DFT results

PBE run on delafossite InCuO2(11-20) (R-3m), 10.1 Å film finished: ionisation energy = 4.60 eV
PBE run on MoWTeS3, freestanding sheet (remark: doubtful) finished: ionisation energy = 4.92 eV
r²SCAN+D4 run on delta-GaSe (P63mc), sheet, 4 layers finished: ionisation energy = 5.49 eV [experimental value: GaSe (phase not stated): ionisation energy = 5.4 eV]
rev-vdW-DF2 run on SnF4 (I4/mmm), sheet, 1 layer finished: ionisation energy = 10.84 eV
PBEsol run on YLaO3(11-20) (P3m1), 3.8 Å film finished: ionisation energy = 4.43 eV
LDA run on GeTe, thin film exposing the (11-20) face, about 10 Å thick, with Sn for the outermost Ge finished: ionisation energy = 4.62 eV
HSE06 run on Ga4InAs5(100) (Imm2), 8.3 Å film finished: ionisation energy = 5.38 eV
PBEsol run on WS2, neutral S monovacancy (V_S) in a sheet, 36-atom cell finished: ionisation energy = 5.68 eV
r²SCAN run on TiGeO4(010) (Cmmm), 12.9 Å film finished: ionisation energy = 8.12 eV
PBE run on TiGeCSi(11-20) (P3m1), 7.3 Å film finished: ionisation energy = 4.44 eV
LDA run on Bi2S3, S-site Sb (Sb_S) (3-fold site) in a sheet, 1 in 18 (remark: doubtful) finished: ionisation energy = 5.63 eV
PBE run on Bi6SeS2Te6, freestanding sheet finished: ionisation energy = 4.69 eV